DFT results

platinum boride Pt₂B (P6₃/mmc) | HSEsol | formation energy: -0.26 eV/atom
L12 Pd3Sn (Pm-3m) | r2SCAN+D4 | formation energy: -0.52 eV/atom
trigonal Cs₃Bi₂Br₉ | hybrid DFT (HSE06) | formation energy: -1.36 eV/atom
TmAu3 (Pmmn) | revTPSS | formation energy: -0.71 eV/atom
monoclinic MgWO₄ | optB86b-vdW | formation energy: -2.62 eV/atom; vs experiment: formation enthalpy -345.2 kcal/mol, or -2.495 eV/atom (298 K)
BaLa2In2S7 (Pbam) | r2SCANh | formation energy: -1.88 eV/atom
Sr₂ZnSn₂OS₆ (P4̄2₁m) | r2SCAN, corrected for spin-orbit coupling | formation energy: -1.41 eV/atom
cesium cadmium indium telluride CsCdInTe₃ (C2/c) | revPBE | formation energy: -0.69 eV/atom